formula & symmetry & theory & result \\
\hline
Nb3Rh2In3 & P-62m & r²SCAN & interband ε2 (0.5 eV) 53; interband ε2 (0.75 eV) 64; interband ε2 (1 eV) 60; interband ε2 (1.25 eV) 45; interband ε2 (1.5 eV) 36; interband ε2 (2 eV) 23 \\
YPd8Al4 & I4/mmm & r²SCAN & nearest neighbours (Pd–Al) 2.57 Å; nearest neighbours (Y–Pd) 2.94 Å \\
C10H14N2O3 & P-1 & r2SCAN+rVV10 & formation energy -0.2 eV per atom \\
CeCdV2O8 & I-4m2 & HSE06 & calculated band gap 3.2 eV \\
SrMgCu2Zn & Imm2 & r²SCAN & states at the Fermi level 0.49 per eV per atom \\
Ba2PdO2F2 & I4/mmm & HSE06 & electron effective mass 0.22 electron masses \\
LiTl2U2S6 & C2/m & r2SCAN+rVV10 & volume 27 Å³ per atom \\
Gd2Cu2O2TeS & P4mm & r²SCAN & sizes of spin moments (with spin-orbit coupling, Gd) 6.82 μB \\